PBEsol on rescaled r²SCAN geometries predicts that the Cu-S pair (Cu on Al's site and S off-centre on a vacant Al site) in Al (Fm-3m) (108-site supercell) (remark: the same calculation in r2SCAN missed its lab check on indium's pairs in Cu and Ag; takes r2SCAN's k-mesh correction, which is too large for this functional; may include binding to the vacancy beside S; may not be converged with the k-mesh) has a binding energy (of the most stable configuration found, positive if they attract) of 0.124 eV.